Simulation summary

At the HSEsol level, Sn on the Ge site in Ge2As2Te5 (space group P-3m1, trigonal) (substituted fraction x = 1/8) shows a theoretical widest gap near the Fermi level of 0.465 eV and a theoretical gap between filled and empty levels of 0.465 eV.